Computed values

Within optB88-vdW, hexagonal tantalum silicide (TaSi) (P6_3/mmc, No. 194) is found to have a lowest optical phonon frequency at Γ (imaginary shown as negative) of 64.73 1/cm.

Within vdW-DF2, rhombohedral ZnSiN2 (R-3m, No. 166) is found to have a lowest optical phonon frequency at Γ (imaginary shown as negative) of -57.35 1/cm.

Within DFT (r2SCAN), tetragonal RuSn2 intermetallic (P4_2/mnm, No. 136) is found to have a lowest optical phonon frequency at Γ (imaginary shown as negative) of 47.28 1/cm.

trigonal BiGaPAs (P3m1, No. 156) was studied in DFT (PBEsol), where its lowest optical phonon frequency at Γ (imaginary shown as negative) equals 26.85 1/cm.

Within PBE+D3, double perovskite Cs2CuBiCl6 (under 2 GPa pressure) is found to have a lowest optical phonon frequency at Γ (imaginary shown as negative) of 54.52 1/cm.

rhombohedral MnCo3PbSn3 intermetallic (R3, No. 146) was studied in MACE-MPA-0 (machine-learned potential), where its lowest optical phonon frequency at Γ (imaginary shown as negative) equals 69.07 1/cm.

Within MACE-MPA-0 (machine-learned potential), tetragonal In6AlBN8 (P-42m, No. 111) is found to have a lowest optical phonon frequency at Γ (imaginary shown as negative) of 89.99 1/cm.

trigonal ordered AlAs0.5Sb0.5 (P3m1, No. 156) (+3% [1-100] uniaxial strain) was studied in DFT (PBE), where its lowest optical phonon frequency at Γ (imaginary shown as negative) equals 48.27 1/cm.

Within Stillinger-Weber (force field), trigonal ordered ZnSe0.5Te0.5 (P3m1, No. 156) (+1% isotropic strain within the (0001) plane) is found to have a lowest optical phonon frequency at Γ (imaginary shown as negative) of 76.15 1/cm.

2H-WSe2 was studied in optB88-vdW, where its lowest optical phonon frequency at Γ (imaginary shown as negative) equals 23.12 1/cm.

monoclinic PbSi5Ge6 (C2, No. 5) was studied in PET-OMAD-S (machine-learned potential), where its lowest optical phonon frequency at Γ (imaginary shown as negative) equals 50.76 1/cm.

Within SevenNet-0 (machine-learned potential), orthorhombic cobalt nickel silicide (CoNi3Si2) (Pmc2_1, No. 26) is found to have a lowest optical phonon frequency at Γ (imaginary shown as negative) of 85.16 1/cm.

Within PET-OMAD-S (machine-learned potential), AuAg4 (R-3m) is found to have a lowest optical phonon frequency at Γ (imaginary shown as negative) of 42.39 1/cm.

Ruddlesden-Popper Ba2PbO4 was studied in DFT (PBE), where its lowest optical phonon frequency at Γ (imaginary shown as negative) equals 62.53 1/cm.

Within PBE+D3(BJ), trigonal ordered GeS0.5Se1.5 (P3m1, No. 156) is found to have a lowest optical phonon frequency at Γ (imaginary shown as negative) of 27.04 1/cm.

Within DFT (PBEsol), rhombohedral scandium bismuth iron oxide (ScBi2FeO6) (R3, No. 146) (+1.5% [0001] uniaxial strain) (remark: not the ground state) is found to have a lowest optical phonon frequency at Γ (imaginary shown as negative) of 82.30 1/cm.

Within MACE-MPA-0 (machine-learned potential), NiCd2ZnSe4 (Pm) is found to have a lowest optical phonon frequency at Γ (imaginary shown as negative) of 23.83 1/cm.

Within SevenNet-0 (machine-learned potential), rhombohedral Zr2SiN4 (R3m, No. 160) is found to have a lowest optical phonon frequency at Γ (imaginary shown as negative) of -60.16 1/cm.

rhombohedral Sc5N4P (R-3m, No. 166) was studied in MACE-MPA-0 (machine-learned potential), where its lowest optical phonon frequency at Γ (imaginary shown as negative) equals 114.7 1/cm.

Within PET-OMat-S (machine-learned potential), zinc-blende AlP (F-43m) (-1% biaxial strain in the (110) plane) is found to have a lowest optical phonon frequency at Γ (imaginary shown as negative) of 431.9 1/cm.

tetragonal ordered Ba0.5Sr0.5F2 (P4/mmm, No. 123) was studied in DFT (PBE), where its lowest optical phonon frequency at Γ (imaginary shown as negative) equals 101.3 1/cm, its mean electronic dielectric constant ε_∞ equals 2.281, its n_avg (long-wavelength limit, mean over directions) equals 1.510 and its signed birefringence (n_ε − n_ω) equals 0.003.

Within DFT (r2SCAN), tetragonal TiAu2 intermetallic (I4/mmm, No. 139) (+0.8% isotropic strain within the (001) plane) is found to have a lowest optical phonon frequency at Γ (imaginary shown as negative) of 113.4 1/cm.

Within MACE-MPA-0 (machine-learned potential), orthorhombic hafnium titanium tantalum silicide (HfTi2TaSi4) (Pmmm, No. 47) is found to have a lowest optical phonon frequency at Γ (imaginary shown as negative) of -81.97 1/cm.

Within DFT (PBE), hexagonal ordered K0.5Li0.5Te (P6_3/mmc, No. 194) (under 1 GPa pressure) is found to have a lowest optical phonon frequency at Γ (imaginary shown as negative) of -39.84 1/cm.